DFT results

Calculations on Eu4PdGa12 (Im-3m, No. 229) with PBE+U yield a formation energy from the elements of -0.43 eV per atom.
Calculations on ordered NiGe0.25Si0.75 (Pm, No. 6) with PBE+rVV10L (remark: doubtful: it includes the strain energy of another functional's geometry) yield a formation energy from the elements of -0.46 eV per atom.
With r²SCAN+rVV10, we obtain for NbGe2Sb (P3m1, No. 156) (remark: doubtful: it includes the strain energy of another functional's geometry) a formation energy from the elements of 0.28 eV per atom.
With PBEsol, we obtain for PbCaRuO4 (I4mm, No. 107) a formation energy from the elements of -1.60 eV per atom.
With PBE, we obtain for Ho2NdMn13B2 (C222, No. 21) a formation energy from the elements of -0.01 eV per atom.
Calculations on ordered In0.25Al0.75N (Pm, No. 6) with WC (remark: doubtful: it includes the strain energy of another functional's geometry) yield a formation energy from the elements of -1.04 eV per atom.
With PBE, we obtain for MgAu2C2 (P-3m1, No. 164) a formation energy from the elements of 1.19 eV per atom.
With PET-OMat-S+D3(BJ) (machine-learned potential), we obtain for ordered CdS0.5Se0.5 (P3m1, No. 156) a formation energy from the elements of -0.61 eV per atom.